Simulation summary

## La3AgSb2Te2 [Cc], V_Ag[0] defect, silver-rich environment
r2SCAN+rVV10 results
formation energy: 0.0 eV

## GdAl22Si6BO48 [Pm]
r2SCAN meta-GGA results
calculated E_gap: 4.6 eV

## Cs3LaIrO6 [R-3c]
PBEsol, with faces that a learned potential relaxed and DFT didn't results
5 nm particle formation energy from slabs optimized with a machine learning potential rather than DFT: -1.652 eV/atom

## titanium mercury nitride Ti10Hg7N6 [P2/m]
r2SCAN meta-GGA results
heat of formation: -1.1 eV/atom

## rubidium hafnium titanium oxide Rb32HfTi7O32 [P1]
r2SCANh results
heat of formation: -2.2 eV/atom

## strontium cobalt fluoride SrCo7F16 [Fm-3m]
r2SCAN+U results
shear modulus G: 36 GPa
modulus of elasticity in tension: 99 GPa

## Er3NiRhSi4 [P-6]
r2SCAN+rVV10 results
remark: 4f levels left out
calculated E_gap: 0.0 eV

## CuCr2O6(OH)2 [P21/c]
r2SCAN+U+rVV10 results
net magnetization: 0.0 μB/atom

## (11-20) K2Hf3Pd9As3P4 surface [P-6]
r2SCAN+rVV10 results
remark: perhaps lowered by a distortion
surface energy σ: 1.1 J m-2

## Mg14Rh6IrCu21 [P1], (111) surface
r2SCAN meta-GGA results
remark: on the IrCu20 side of (111), C next to Ir, H to Cu and Ir
dissociative chemisorption energy of CH4 with fragments on neighbouring sites at the r²SCAN level: -0.08 eV

## ScGeO3 [P-31m]
r2SCAN meta-GGA results
atomic volume: 14 Å³/atom

## AlSCl7 [Pc]
r2SCAN+rVV10 results
atomic volume: 27 Å³/atom

## lithium nickel boride Li2Ni2B [P4/mbm], face: (0 0 1)
r2SCAN meta-GGA results
remark: with most of the surface rearranged
Wulff-averaged surface energy: 1.24 J m-2
proportion of the equilibrium particle surface occupied by the dominant facet type: 49 %
particle flatness (Wulff model): 2.26
elongation of the equilibrium crystal shape: 1
Wulff shape sphericity Ψ: 0.84
5 nm particle formation energy: -0.070 eV/atom

## Ca33Mn4GeO38 [R3]
r2SCANh results
remark: the magnetic order is undecided
net magnetization: 0.0 μB/atom

## potassium copper chloride K4CuCl5 [P2_1/m]
HSE06 hybrid DFT results
calculated minimum direct band gap: 4.41 eV

## Mg3ZnO4 [Pmmm]
r2SCAN meta-GGA results
heat of formation: -2.6 eV/atom

## nickel aluminum oxide Ni7Al2O10 [P-1]
r2SCAN+U results
atomic volume: 9 Å³/atom

## NiAu7In [P312]
r2SCAN meta-GGA results
heat of formation: 0.0 eV/atom

## molybdenum indium tin phosphide MoIn26SnP26 [F-43m]
r2SCANh results
calculated E_gap: 0.6 eV

## Zr2O2SeS [P4/nmm]
r2SCAN+rVV10 results
atomic volume: 15 Å³/atom

## KMo2O4F5 [C2]
HSE06+D3 results
calculated minimum direct band gap: 5.84 eV
calculated band-gap energy (incl. SOC): 5.77 eV
ρ: 3.10 g/cm3
decomposition energy ΔEd (compound minus competing phases): 94 meV/atom

## indium chromium niobium oxide InCrNbO7 [Pca2_1], (010) surface
band alignment in G0W0 (on r2SCAN's bands) results
G₀W₀ ionisation potential (IP): 9.72 eV
one-shot GW electron affinity at the most stable facet: 6.00 eV

## Mg4Pd5Be [Cmmm]
r2SCAN meta-GGA results
ρ: 7.16 g/cm3
decomposition energy ΔEd (compound minus competing phases): 39 meV/atom
atomisation energy per atom: 3.76 eV/atom
DOS at the Fermi level: 0.29 per eV per atom

## lutetium hafnium nitride Lu2Hf3N6 [C2/m]
r2SCAN meta-GGA results
net magnetization: 0.0 μB/atom

## Li4Ca3AlPN6 [P2/m]
r2SCAN meta-GGA results
ρ: 2.80 g/cm3
decomposition energy ΔEd (compound minus competing phases): 53 meV/atom
atomisation energy per atom: 4.26 eV/atom

## titanium vanadium molybdenum nitride TiVMoN3 [R3], (11-20) surface
DFT (PBEsol) results
surface energy σ: 3.1 J m-2

## hafnium tin oxide Hf2SnO5 [P2_1/c]
r2SCAN meta-GGA results
net magnetization: 0.0 μB/atom

## platinum boride Pt2B [P6_3/mmc]
r2SCAN meta-GGA results
heat of formation: -0.2 eV/atom

## cadmium chromium iridium sulfide Cd2Cr3IrS8 [Pmma], (110) surface
r2SCAN meta-GGA results
remark: on the first side of (110), next to Ir and S
dissociative chemisorption energy of H2 with fragments on neighbouring sites at the r²SCAN level: -0.71 eV

## tantalum vanadium carbide Ta2VC3 [P-3m1]
r2SCAN meta-GGA results
net magnetization: 0.0 μB/atom

## chromium titanium vanadium oxide CrTi16V7O40 [P1]
r2SCAN+U results
ρ: 4.41 g/cm3
decomposition energy ΔEd (compound minus competing phases): 12 meV/atom

## Mg4TeSe3 [R3m]
the study of doping limits (r2SCAN+rVV10, against HSE06's band edges) results
n-type doping limit below the CBM: -0.62 eV
VBM-referenced Fermi energy at the hole-doping limit: -0.07 eV
min(n-type doping limit below CBM, p-type doping limit above VBM): -0.62 eV